When cuprite Cu2O (+4.5% biaxial strain in the (001) plane) is calculated with GGA-PBE, the energy relative to the unstrained structure is 8.121 meV per atom and the average in-plane stress (σxx + σyy)/2 (tensile > 0) is 2.219 GPa.
When CsAuBr2Cl (Cm) (-2% biaxial strain in the (100) plane) is calculated with GGA-PBEsol, the energy relative to the unstrained structure is 3.000 meV per atom and the average in-plane stress (σxx + σyy)/2 (tensile > 0) is -0.751 GPa.
When SnSb2Te4 (R-3m) (+1.6% biaxial strain in the (0001) plane) is calculated with rev-vdW-DF2, the energy relative to the unstrained structure is 3.231 meV per atom and the average in-plane stress (σxx + σyy)/2 (tensile > 0) is 0.980 GPa.
When BaSrHfZrO6 (Pmmm) (+2.25% shear strain between [001] and [010]) is calculated with MACE-MPA-0 (machine-learned potential) (remark: doubtful: the cells may differ in a second way, such as a distortion that only some of them made, so their differences needn't come from the stated change), the energy relative to the unstrained structure is -1.253 meV per atom and the shear component of the stress tensor is 1.655 GPa.